compound  space group  method  remark  result
MgCo₃P₂  C2/m  r2SCAN  -  formation energy -0.49 eV/atom
SrAg₅F₈  I-4m2  r2SCAN  -  Néel transition temperature 43 K; T_MFA 66 K; asymptotic Curie temperature -38 K; energy span of the magnon dispersion 38 meV; spin-wave velocity along the fastest direction 24 km s⁻¹; magnon velocity (minimum) 11 km s⁻¹
Sr₂CrO₄  Pna2₁  r²SCAN+U  Some of its fitted couplings may be false, so none of these values can be relied on  ⟨μ_spin(Cr)⟩ including induced moments 2 μB
TaMoAs₄  Cm  r2SCAN  -  electronic density of states N(EF) with SO coupling 0.46 per eV per atom